With HSE06+BSE, we obtain for ZnCN2 (R-3m) (+1% uniaxial strain along [1-100]) a refractive index at 589 nm with excitons of 2.225. Calculations on K2NiF4-type Ca2SiO4 (I4/mmm, #139) (P = 16 GPa) with HSE06+BSE yield a refractive index at 589 nm with excitons of 1.962. As measured, Ca2SiO4 (β (larnite), P21/c) at ambient pressure has a refractive index of 1.715 (at 589 nm). With G0W0+BSE, we obtain for tetragonal KHBr2 (I4/mcm, #140) ([001], [100] shear strain component = +3%) a refractive index at 589 nm with excitons of 1.772. Calculations on rhombohedral KNaSrCaI6 (R3, #146) with HSE06+BSE yield a refractive index at 589 nm with excitons of 2.066.